Calculations on aluminum phosphate [P2/c] with r²SCAN yield a net spin moment of 0.0 Bohr magnetons per atom.
With r2SCAN+U+rVV10, we obtain for Mn2SrO4 [P2_1/m] a V/N of 11 Å³ per atom.
With HSE06, we obtain for CsTaF6 [R-3] a calculated Eg (direct) of 8.73 eV.
With r²SCAN, we obtain for LiBa4AsSe3 [P63/mmc] a formation energy from the elements of -2.0 eV atom⁻¹.